{"formula": "C4 N5 Rb1", "sg": "P21/c, no. 14", "xc": "DFT-r2SCAN", "highest polar longitudinal frequency [cm-1]": 2302}
{"formula": "Cu2 Nb8 O21", "sg": "C2/m, no. 12", "xc": "DFT-r2SCAN", "highest polar longitudinal frequency [cm-1]": 978}
{"formula": "NaLa2TaO6", "sg": "P21/c", "xc": "DFT-r2SCAN", "highest polar longitudinal frequency [cm-1]": 656}
{"formula": "Li6CoCl8 Suzuki phase", "xc": "r²SCAN+U and HSE06", "highest polar longitudinal frequency [cm-1]": 375}
{"formula": "manganosite (manganese(II) oxide)", "xc": "r²SCAN+U and HSE06", "highest polar longitudinal frequency [cm-1]": 543, "lab value": "zone-centre LO phonon 552 cm⁻¹ (infrared reflectivity oscillator fit)"}
{"formula": "Ni1 O6 Rh1 Sr2", "sg": "I4/m, no. 87", "xc": "r²SCAN+U and PBEsol+U", "highest polar longitudinal frequency [cm-1]": 656}
{"formula": "Ba1 Co1 O7 P2", "sg": "P-1, no. 2", "xc": "r²SCAN+U and HSE06", "highest polar longitudinal frequency [cm-1]": 1260}
{"formula": "ZrOS", "sg": "P213", "xc": "DFT-r2SCAN", "highest polar longitudinal frequency [cm-1]": 626}
{"formula": "Cl1 H2 O2 Tb1", "sg": "P21/m, no. 11", "xc": "DFT-r2SCAN", "highest polar longitudinal frequency [cm-1]": 3742}
{"formula": "Ca2Nb2O7", "sg": "C2/m", "xc": "DFT-r2SCAN", "highest polar longitudinal frequency [cm-1]": 929}
{"formula": "C3H3CsN2O3S", "sg": "P21/c, no. 14", "xc": "r²SCAN and r²SCAN+rVV10", "highest polar longitudinal frequency [cm-1]": 3331}
{"formula": "Ca1 O2 Zn1", "sg": "Pna21, no. 33", "xc": "DFT-r2SCAN", "highest polar longitudinal frequency [cm-1]": 614}